ZrTiVN3 in P3m1, +0.8% biaxial strain in the (0001) plane by PET-OMat-S (machine-learned potential) => energy relative to the unstrained cell 1.185 meV/atom, mean in-plane stress, positive in tension 2.481 GPa
BiSc4Se3 in Pmmm, +1.2% uniaxial deformation along [010] by PET-OMat-S (machine-learned potential) => energy relative to the unstrained cell 1.442 meV/atom, uniaxial stress, positive in tension 1.698 GPa
Ni5Co4FeMn2 in Pmm2, ε_biax = -1.5% in the (001) plane by MEAM (force field) => energy relative to the unstrained cell 4.023 meV/atom, mean in-plane stress, positive in tension -3.911 GPa
Sn2Mn3 in Pnma, ε_biax = -2.25% in the (001) plane by PET-OMat-S (machine-learned potential) => energy relative to the unstrained cell 6.912 meV/atom, mean in-plane stress, positive in tension -2.884 GPa
Pd2NiSi4 in C2/m, +1.6% uniaxial strain along [100], other dimensions held by MACE-MPA-0 (machine-learned potential) => energy relative to the unstrained cell 1.961 meV/atom, uniaxial stress, positive in tension 2.617 GPa
HfCe2O6 in P-3m1, -3% strain along the [0001] axis, no transverse cell relaxation by SevenNet-0+D3(BJ) (machine-learned potential) => energy relative to the unstrained cell 9.851 meV/atom, uniaxial stress, positive in tension -8.704 GPa
sinoite (Si2N2O), sheared by +3.6% between the [100] and [001] axes by PBEsol => energy relative to the unstrained cell 2.739 meV/atom, shear stress 2.009 GPa
Co6Nb4Ta3 in R-3m, ε_biax = +0.75% in the (0001) plane by MACE-MPA-0 (machine-learned potential) => energy relative to the unstrained cell 1.928 meV/atom, mean in-plane stress, positive in tension 2.842 GPa
CuRu4Ta3 in Pmmm, +2% strain along the [001] axis, no transverse cell relaxation by MACE-MPA-0 (machine-learned potential) => energy relative to the unstrained cell 7.096 meV/atom, uniaxial stress, positive in tension 7.264 GPa
ordered CsAl0.5Ga0.5C2O6 in P-1, -2% uniaxial deformation along [100] by PET-OMat-S (machine-learned potential) => energy relative to the unstrained cell 2.150 meV/atom, uniaxial stress, positive in tension -2.468 GPa
Zr3O in P6_322, ε_biax = +0.5% in the (0001) plane by SevenNet-l3i5 (machine-learned potential) => energy relative to the unstrained cell 0.440 meV/atom, mean in-plane stress, positive in tension 0.788 GPa
Cd2Ge3O8 in C2/m, +2.4% uniaxial deformation along [100] by PBEsol => energy relative to the unstrained cell 2.994 meV/atom, uniaxial stress, positive in tension 3.538 GPa
GaZnF5 in Immm, -1.5% uniaxial deformation along [100] by r2SCAN (remark: doubtful: two programs disagree under PBEsol) => energy relative to the unstrained cell 2.331 meV/atom
Pt3Mn in P4/mmm, (001) biaxial strain, ε_∥ = +2.4%, ε_⊥ = 0 by PBEsol (remark: doubtful) => energy relative to the unstrained cell 25.55 meV/atom
NiBa3O4 in R-3c, (0001) biaxial strain, ε_∥ = +1%, ε_⊥ = 0 by PBEsol (remark: doubtful) => energy relative to the unstrained cell 2.032 meV/atom
Cu2AgIr3 in P3m1, ε_biax = +0.5% in the (10-10) plane by MACE-MPA-0 (machine-learned potential) => energy relative to the unstrained cell 0.762 meV/atom, mean in-plane stress, positive in tension 1.685 GPa
Cu2HgSnS3Te in Cm, +5.4% shear strain between [001] and [010] by PBEsol => energy relative to the unstrained cell 5.097 meV/atom, shear stress 1.322 GPa
Ni3CuV4 in Fmm2, ε_biax = -1.5% in the (001) plane by PET-OMAD-S (machine-learned potential) => energy relative to the unstrained cell 5.469 meV/atom, mean in-plane stress, positive in tension -5.087 GPa
RbPbCl3 in R-3, +1.6% biaxial strain in the (11-20) plane, other dimensions held by r2SCAN => energy relative to the unstrained cell 1.299 meV/atom, mean in-plane stress, positive in tension 0.484 GPa
BiCdAsO5 in P-1, ε_biax = -3% in the (001) plane by PBEsol => energy relative to the unstrained cell 10.52 meV/atom, mean in-plane stress, positive in tension -3.844 GPa
InAl2GaCo3 in C2/m, ε_biax = -4.5% in the (001) plane by PBEsol (remark: doubtful) => energy relative to the unstrained cell 64.78 meV/atom
TaZrSr2O6 in Fm-3m, -1% uniaxial deformation along [110] by PET-OMat-S (machine-learned potential) => energy relative to the unstrained cell 0.692 meV/atom, uniaxial stress, positive in tension -1.549 GPa
L12 Pd3Sn in Pm-3m, -1% biaxial strain in the (001) plane by vdW-DF-C09 => energy relative to the unstrained cell 2.160 meV/atom, mean in-plane stress, positive in tension -2.147 GPa
Pd3Se4 in C2/m, -0.5% uniaxial deformation along [100] by PET-MAD-S 1.6 (machine-learned potential) => energy relative to the unstrained cell 0.099 meV/atom, uniaxial stress, positive in tension -0.331 GPa